DFT results

Q: What does DFT-r2SCAN give for RuZrSr2O6 in I4/m, No. 87?
A: The a-axis length is 5.667 Å, the cell parameter along the c axis is 8.123 Å, the theoretical density is 5.901 g/cm3 and the mean distance to the closest neighbouring atom is 2.125 Å.

Q: What does DFT-r2SCAN give for Pb3ZrTi2O9 in Cmmm?
A: The a-axis length is 5.680 Å, the unit cell dimension b is 17.02 Å, the cell parameter along the c axis is 4.037 Å, the theoretical density is 8.106 g/cm3 and the mean distance to the closest neighbouring atom is 2.095 Å.

Task: estimate the DFT-r2SCAN result for TiV3O8 in P2/m (at 10 GPa).
Answer: a-axis length 4.483 Å, unit cell dimension b 2.841 Å, cell parameter along the c axis 9.040 Å, theoretical density 4.741 g/cm3, mean distance to the closest neighbouring atom 1.887 Å and shortest O–neighbor distance in the first coordination shell 1.855 Å

Q: What does DFT-PBEsol give for InAs in Pa-3, No. 205?
A: The a-axis length is 7.428 Å, the theoretical density is 6.150 g/cm3 and the mean distance to the closest neighbouring atom is 2.625 Å.
In the lab, InAs (zincblende, F-43m) shows a density of 5.67 g/cm³ (300 K).